First-principles data

| Compound | Space group | Case | Method | Remark | Basal-plane resistivity due to electron-phonon scattering at 300 K [micro-ohm cm] | Phonon-limited resistivity along the c axis at 300 K [micro-ohm cm] | Electron-phonon interaction constant lambda | Electron mean free path at 300 K [nm] |
|---|---|---|---|---|---|---|---|---|
| In1 N1 V2 | P63/mmc | on the lattice of Ti2InN | r2SCAN meta-GGA | doubtful | 118.0 | 203.6 | 1.580 | 0.956 |